Calculated properties

crystal; symmetry; case; method; remark; work function [eV]; lab value
cubic CoSi(2 0 1) slab; No. 198; outer planes as cut: Si/Si/Si/Si at depths of 0.0/0.3/0.6/0.9 Å; optB88-vdW//rev-vdW-DF2; not checked against measurements; 4.85; CoSi (P213): work function 4.87 eV (polycrystal)